DFT results

When the boron diffusion step along Si⁰–Si¹⁺–O in SiO₂/Si(001) interface model A (entry 29, d(Si–Si) = 2.37 Å, ∠Si–O–Si = 141°) at strain ε = -1.2% is calculated with r2SCAN (VASP, relaxed, arrangements: 8, mesh: 4), the formation energy relative to the atom in crystalline Si is 2.80 eV.

We ran r2SCAN (VASP, on a learned potential's structure, spin orbit: False) on the Si⁴⁺–O–Si⁴⁺ diffusion path of antimony across site 2 (Si–O–Si = 123°) in a-SiO₂ structure A and found that its formation energy relative to the atom in crystalline Si is 3.40 eV.

We ran PET-MAD (a learned potential, repeats: 2x1x1) on Ar hopping along Si⁰-Si³⁺-O at a thick Si(001)/SiO2 interface, model F (entry 7: Si-Si 2.35 Å, Si-O-Si 131°) and found that its formation energy relative to the atom in crystalline Si is -6.20 eV.

We ran HSE06 (CP2K, on relaxed structures, arrangements: 3) on the Si⁰→Si²⁺→O migration step of F in the Si(001)/SiO₂ interface structure (entry 22 of model A, with Si–Si = 2.38 Å and ∠(Si–O–Si) = 139°) and found that its formation energy relative to the atom in crystalline Si is -1.19 eV.

When P migration along Ge-O-Si³⁺ with Ge substituting for Si³⁺ at the Si(111)/SiO₂ interface (model A, across site 36, Si-O-Si angle 152°) is calculated with HSE06 (VASP, on a learned potential's structure, mesh: 2), the formation energy relative to the atom in crystalline Si is 2.40 eV.

We ran HSE06 (VASP, on a learned potential's structure) on nitrogen migration along the C-O-Si⁴⁺ bridge with carbon in place of one Si⁴⁺ in model B of amorphous SiO₂ (across 2: Si-O-Si angle of 117°) and found that its formation energy relative to the atom in crystalline Si is 2.41 eV.

We ran HSE06 (VASP, on relaxed structures, arrangements: 3) on B hopping along Se(for O)-Si⁴⁺-O at a Si(111)/SiO2 interface, model D (around 27: Si-O-Si 148° and 131°) and found that its formation energy relative to the atom in crystalline Si is 2.58 eV.

When Pt hopping along Si³⁺-O-Si³⁺ at a Si(110)/SiO2 interface, model B (across 28: Si-O-Si 139°) at +0.5% strain is calculated with PET-MAD (a learned potential), the formation energy relative to the atom in crystalline Si is 3.61 eV.

When Ge moving along the O-Si⁴⁺-O linkage at the boundary of SiO₂ with (110)-oriented silicon (structure D, around site 8, 127° and 136° Si-O-Si bridges) is calculated with r2SCAN (CP2K, relaxed, arrangements: 3, cutoff ry: 1400), the formation energy relative to the atom in crystalline Si is 2.88 eV.

When Si hopping along Si⁰-Si²⁺-O at a Si(110)/SiO2 interface, model D (entry 25: Si-Si 2.35 Å, Si-O-Si 134°) is calculated with PET-MAD (a learned potential, repeats: 2x2x1), the formation energy relative to the atom in crystalline Si is 2.59 eV.

We ran HSE06 (CP2K, on relaxed structures, cutoff ry: 1400, mesh: 1) on H hopping along O-Si⁴⁺-O at a Si(001)/SiO2 interface, model B (around 30: Si-O-Si 153° and 157°) at +1.0% strain and found that its formation energy relative to the atom in crystalline Si is 0.09 eV.

When As hopping along Si³⁺-O-Si⁴⁺ in amorphous SiO2 with an oxygen vacancy (across 1: Si-O-Si 115°) at -0.1% strain is calculated with HSE06 (VASP, on relaxed structures, arrangements: 3), the formation energy relative to the atom in crystalline Si is 2.48 eV.